DFT results

compound; symmetry; case; functional; result
MoWGeSi3; Cmcm; (010) surface plane, 4.0 Å film; r2SCAN+D3(BJ)+SOC; work function 4.70 eV
Heusler InPd2Sc; Fm-3m; (110) surface plane, 9.2 Å film; DFT-PBEsol; surface energy 1.30 J/m²
orthorhombic GdF3; -; (010) surface plane, 7.0 Å film; DFT-PBEsol; surface energy 0.53 J/m²
Ga5NaS9; P1; close pair; hybrid DFT (HSE06); "computed widest gap near the Fermi level 2.012 eV; computed gap between filled and empty levels 2.012 eV"
Zn3Cd2S2Se3; R3m; -; PET-OMAD-S (machine-learned potential); formation energy -0.65 eV per atom
NbTaLu2O8; C2; -; hybrid DFT (HSE06); volume 11.9 Å³ per atom
Zn3La2Ba; P4/mmm; (110) surface plane, 10.7 Å film; DFT (r2SCAN); work function 2.74 eV
HgZnCd4Se5Te; Cm; -; hybrid DFT (HSE06); "mean distance from Zn to its 4 nearest neighbours 2.562 Å; mean distance from Hg to its 4 nearest neighbours 2.723 Å"
La2OSe2; Cmc21; (100) surface, 8.3 Å film; vdW-DF3-opt2; ionization energy 4.76 eV
TiHf2Mg3N6; C2/m; (100) surface plane, 19.8 Å film; hybrid DFT (HSE06); computed band gap 1.93 eV
Cu4Ca2SiGe; P-3m1; (10-10) surface plane, 10.6 Å film; DFT (r2SCAN); "mean distance to the nearest neighbour 2.510 Å; distance between the film's outermost nuclei 9.258 Å; shortest distance between two atoms 2.336 Å"
SnPtPd; P31m; neutral interstitial carbon atom (C_i), 27-atom cell, from the pure elements; PET-OMat-S (machine-learned potential); formation energy 3.15 eV
CuBaSF; P4/nmm; (100) surface plane, 8.1 Å film; hybrid DFT (HSE06); surface energy 0.45 J/m²
In3PdRu2Sc3; P-62m; -; DFT-PBEsol; formation energy -0.49 eV per atom
InGa5Al2As8; C2; -; hybrid DFT (HSE06); computed band gap 1.42 eV
Na2LiIrCl6; R3; neutral Na interstitial, 40-atom cell; DFT-PBEsol; "net spin moment of the cell 1 μB; largest spin moment on one atom 0.194 μB"